Computed values

crystal & case & theory & remark & magnetic moment of the Mn solute [μB] \\
\hline
fcc Cu Σ3(111)[1-10] symmetric tilt GB (coherent twin) with Mn solute & solute in place of Cu, solute density per area 1.51 nm⁻² & LDA & the solute's site lies off the boundary plane & 3.37 \\